First-principles data

Calculations on 3R-WS2 (R3m, No. 160) (at 1 gigapascals) with LDA yield a lowest optical phonon at the zone centre (negative if imaginary) of 302.6 cm⁻¹.